Na$_2$AgCu$_3$Cl$_6$ [P31m] by PBEsol => energy of mixing ΔE$_{mix}$ (reference states: AgCuCl$_2$ and NaCuCl$_2$, both in space group P3m1) -6.002 meV per atom